| Formula | Symmetry | System | Functional | Remark | Result |
|---|---|---|---|---|---|
| trigonal GaScS₃ | P3m1 | at p = 1 GPa | PBE+D3(BJ) | doubtful | shortest center-to-vertex distance in the S coordination polyhedron 2.218 angstrom |
| monoclinic Sn₄S₂SeTe | Pm | - | rev-vdW-DF2 | - | shortest center-to-vertex distance in the S coordination polyhedron 2.619 angstrom; maximum first-shell S–neighbour separation r_max 2.712 angstrom |
| Nb3V3S8 | Pm | - | DFT-PBEsol | - | shortest center-to-vertex distance in the S coordination polyhedron 2.344 angstrom; maximum first-shell S–neighbour separation r_max 2.608 angstrom |
| monoclinic Hg₃S₂Se | C2 | - | PBE+D3(BJ) | - | shortest center-to-vertex distance in the S coordination polyhedron 2.395 angstrom; maximum first-shell S–neighbour separation r_max 2.423 angstrom |
| monoclinic MoSnTi₂S₈ | C2/m | - | DFT-PBEsol | - | shortest center-to-vertex distance in the S coordination polyhedron 2.397 angstrom; maximum first-shell S–neighbour separation r_max 2.620 angstrom |
| monoclinic SnHfS₄ | P2/m | - | PBE+D3(BJ) | - | shortest center-to-vertex distance in the S coordination polyhedron 2.538 angstrom; maximum first-shell S–neighbour separation r_max 2.631 angstrom |
| monoclinic Mo₃WS₅Se₃ | Cm | - | PBE+D3(BJ) | - | shortest center-to-vertex distance in the S coordination polyhedron 2.398 angstrom; maximum first-shell S–neighbour separation r_max 2.414 angstrom |
| SnGeS2 | Cm | -0.75% biaxial strain in the (001) plane | DFT (LDA) | doubtful | shortest center-to-vertex distance in the S coordination polyhedron 2.603 angstrom |
| monoclinic Ga₂NiS₄ | C2/m | - | rev-vdW-DF2 | - | shortest center-to-vertex distance in the S coordination polyhedron 2.235 angstrom; maximum first-shell S–neighbour separation r_max 2.390 angstrom |
| monoclinic ReMoTa₂S₈ | Cm | - | r²SCAN+D3(BJ) | - | shortest center-to-vertex distance in the S coordination polyhedron 2.382 angstrom; maximum first-shell S–neighbour separation r_max 2.465 angstrom |
| monoclinic SeS | P2 | at p = 4.5 GPa | PBE+D3(BJ) | doubtful | shortest center-to-vertex distance in the S coordination polyhedron 2.106 angstrom |
| monoclinic Ta₂ZrHfS₈ | P2/m | - | PBE+D3(BJ) | - | shortest center-to-vertex distance in the S coordination polyhedron 2.465 angstrom; maximum first-shell S–neighbour separation r_max 2.550 angstrom |
| monoclinic TaBiS₂Se₂ | Cm | - | PBE+D3(BJ) | - | shortest center-to-vertex distance in the S coordination polyhedron 2.323 angstrom; maximum first-shell S–neighbour separation r_max 2.808 angstrom |
| HfZrS2TeSe | Pm | - | PBE+D3(BJ) | - | shortest center-to-vertex distance in the S coordination polyhedron 2.510 angstrom; maximum first-shell S–neighbour separation r_max 2.568 angstrom |
| Na3BS3 | C2/c | - | DFT-PBEsol | - | shortest center-to-vertex distance in the S coordination polyhedron 1.832 angstrom; maximum first-shell S–neighbour separation r_max 1.854 angstrom |
| TaNb3S8 | P2/m | - | PBE+D3(BJ) | - | shortest center-to-vertex distance in the S coordination polyhedron 2.459 angstrom; maximum first-shell S–neighbour separation r_max 2.471 angstrom |